Computed values

We ran vdW-DF on Sc3HfZn4 (space group P4/mmm) and found that its average volume per atom is 19 A^3/atom.